Computed values

HSE06 on r2SCAN geometries gives a Zn atom (bonded to 4 O at 1.91 to 2.06 Å) (the lower in coupling of 2 such) in amorphous In-Zn-O with In:Zn = 2:1 (quenched sample no. 5, free of defects) (remark: such values missed their lab check; a learned potential made the glass) a quadrupole coupling C_Q of ⁶⁷Zn of -23.6 MHz.
r2SCAN + transition-state theory predicts that interstitial H in amorphous InGaZnO4 of low density (5.53 g/cm³) (168-atom sample no. 7) (remark: a learned potential made the glass; the activation energy is too high, to judge by measurements) has a log10 of the defect's diffusivity in cm²/s (charge +1, at 100 °C) of -15.4, a log10 of the defect's diffusivity in cm²/s (charge +1, at 200 °C) of -12.4, a log10 of the defect's diffusivity in cm²/s (charge +1, at 300 °C) of -10.5 and a log10 of the defect's diffusivity in cm²/s (charge +1, at 400 °C) of -9.1.